{"formula": "Hf3Rh2Al3", "sg": "P-62m", "case": "neutral Hf-on-Rh antisite, 24-atom cell, from the pure elements", "xc": "r²SCAN+D3(BJ)+SOC", "remark": "doubtful: it includes the strain energy of another functional's geometry", "formation enthalpy [eV]": 3.95}
{"formula": "monoclinic SnGe11", "sg": "Cm", "xc": "r2SCAN", "electronic density of states near the Fermi level (within about 0.4 eV) [states/eV per atom]": 0.032}
{"formula": "trigonal La3Au2Ag3", "sg": "P31m", "case": "lithium substitutional on gold (Li_Au), substitution level 1/6", "xc": "PET-OMAD-S (machine-learned potential)", "substitution energy E_sub [eV]": 1.73}
{"formula": "(010)-oriented monoclinic BaAgF6 surface", "sg": "C2/m", "case": "3.8 Å thick", "xc": "HSE06", "electronic density of states near the Fermi level (within about 0.2 eV) [states/eV per atom]": 0.296}
{"formula": "HfTaS2Se2", "case": "isolated sheet", "xc": "LDA", "remark": "doubtful", "vacuum work function [eV]": 5.09}
{"formula": "tetragonal CoAl4", "sg": "I4/mmm", "case": "gallium substitutional on aluminum (Ga_Al) (12-fold site), substitution level 1/36", "xc": "r²SCAN+SOC", "substitution energy E_sub [eV]": 0.14}
{"formula": "monoclinic TaSnSSe3", "sg": "Pm", "case": "isolated sheet, layer count 4", "xc": "optPBE-vdW", "remark": "doubtful", "vacuum work function [eV]": 5.49}
{"formula": "hexagonal perovskite Ba3CaRu2O9", "xc": "HSE06", "remark": "not the ground state", "calculated widest band gap in the vicinity of the Fermi level [eV]": 1.634, "calculated electronic gap between occupied and empty levels [eV]": 1.634, "largest local magnetic moment (spin contribution) [μ_B]": 1.158}
{"formula": "(110)-oriented tetragonal Sc5As4S surface", "sg": "I4/m", "case": "12.0 Å thick", "xc": "r2SCAN", "vacuum work function [eV]": 3.90}
{"formula": "orthorhombic W2Mo", "sg": "Cmcm", "xc": "PBEsol+DMFT", "calculated bandgap energy [eV]": 0.00}
{"formula": "(100)-oriented orthorhombic CdZn4S2Se3 surface", "sg": "Imm2", "case": "3.9 Å thick", "xc": "r2SCAN", "ionization energy [eV]": 6.04}
{"formula": "orthorhombic SiTe", "sg": "Cmc21", "case": "isolated sheet, layer count 2", "xc": "rVV10", "calculated lowest direct bandgap [eV]": 0.256}
{"formula": "hexagonal Zr6RuTe2", "sg": "P-62m", "xc": "AM05", "electronic density of states near the Fermi level (within about 0.4 eV) [states/eV per atom]": 0.800}
{"formula": "(010)-oriented monoclinic La2CoPtO6 surface", "sg": "P21/c", "case": "5.8 Å thick", "xc": "HISS", "magnetic moment [μB per atom]": 0.30}
{"formula": "rhombohedral Bi8Se5Cl", "sg": "R3m", "case": "pair in the middle configuration", "xc": "HSE06+D3(BJ)", "remark": "doubtful: it includes the strain energy of another functional's geometry", "energy of the pair relative to the two isolated defects [eV]": 0.434}
{"formula": "Hf4Se", "sg": "I-42d", "case": "(100) surface, 16.5 Å film", "xc": "MACE-MPA-0 (machine-learned potential)", "surface energy [J/m2]": 1.26}